DFT results

Ni<sub>3</sub>Sb<sub>4</sub> (space group #12), (001)-oriented surface, thickness t = 5.2 Å
functional: DFT (PBEsol)
electronic density of states near the Fermi level (within about 0.2 eV): 0.446 states/eV per atom

face-centered cubic Ni, (001)-oriented surface, thickness t = 5.2 Å
functional: WC
magnetization M: 0.70 Bohr magnetons per atom